First-principles data

With optB88-vdW//rev-vdW-DF2, we obtain for dissociation of adsorbed cyclo[CH2CH2CH2CH2CH2CH2CH2CH2] into cyclo[CH2CH2CH2CH2CH2CH2CH2CH]* and H* on Ru(0001) (remark: not checked against measurements) a reaction energy for separately adsorbed reactants and products of 0.02 eV.
Calculations on CF3COOH(ads) on bare cubic-phase TaN(100), distorted (molecular adsorption, coverage 0.65 nm⁻²) with r2SCAN+rVV10 (remark: the thin slab distorts; the surface is metastable, as it has a lower form) yield a surface preparation energy (distortion to the adsorption geometry) of 0.96 eV, an adsorbate strain energy (distortion/interaction analysis) of 3.60 eV, an interaction energy between the deformed adsorbate and the deformed surface of -7.22 eV and a change in nonlocal dispersion energy on adsorption of -0.41 eV.